crystal; symmetry; case; method; remark; result
B19 VPt(001) surface; -; outermost layer Pt, subsurface V; r2SCAN; -; surface energy 2.1 J m-2
InGaZnO4; P2/m; Sn on In's site next to a vacancy of Ga, an ordered alloy; PBE0; "v_Ga(-2) can rearrange into a lower defect; v_Ga can rearrange into a lower defect"; binding energy of the complex (positive means attraction) for Sn_In (q = +1) + Vac_Ga (q = -2) -> (Sn_In-Vac_Ga) (q = -1) 0.73 eV
Cu2CdSnSe2S2; C2; Li-for-Cd substitution (LiCd); r2SCAN with HSE06 band edges; -; "(0/1-) CTL above the VBM 0.04 eV; (0/1-) CTL below the CBM 0.81 eV"
half-Heusler TaRhSn(110) surface; -; outermost layer TaRhSn, subsurface TaRhSn, from the bulk band edges; r2SCAN; -; electron affinity (EA) 3.8 eV
GdTaO4 (gadolinium tantalum oxide); P2/c; (010)-oriented surface, outermost layer 2 O, subsurface Gd, from the bulk band edges; r2SCAN; -; electron affinity (EA) 3.2 eV
wurtzite AlN; P63mc; Be on Al's site next to Y on Al's site; HSE06; the host may rearrange around Be_Al–Y_Al(+1); binding energy of the complex (positive means attraction) for Be_Al (q = 0) + Y_Al (q = +1) -> (Be_Al-Y_Al) (q = +1) 0.49 eV
B0.938Fe0.062As; F-43m; random alloy; r2SCAN; -; mean magnitude of m_s(Fe) inside atomic spheres 2.00 μ_B
Ca2PtSnO6 (calcium platinum tin oxide); P2_1/c; H in an interstitial position (H_i); r2SCAN with HSE06 band edges; -; "unpaired-electron count n_unp at a net charge of +1 0.00; unpaired-electron count n_unp at a net charge of 0 1; unpaired-electron count n_unp at a net charge of -1 0.00"
Ag3NbS4 (silver niobium sulfide); P-43m; S vacancy defect (VS); r2SCAN+rVV10 with HSE06 band edges; -; "unpaired-electron count n_unp at a net charge of 0 0.00; unpaired-electron count n_unp at a net charge of -1 1"
AuAlTe2; P42/m; self-trapped electron; r2SCAN+rVV10; no self-trapped carrier was found; E_trap 0.00 eV
Zr2CuZn3; Pmm2; (010) surface, ending in ZrCuZn over ZrZn2; r2SCAN; -; work function φ 4.2 eV
L12 Mn3Ir; Pm-3m; (110) surface, ending in half a plane of MnIr over 2 Mn; r2SCAN; -; work function φ 4.2 eV